First-principles data

Compound, Functional, Remark, Valence band offset [eV], Conduction band offset [eV]
"AlGaP2 on Ge at −1% strain, cation first", VASP (PBE), positive if it keeps its carrier in the second material, 1.36, -0.0838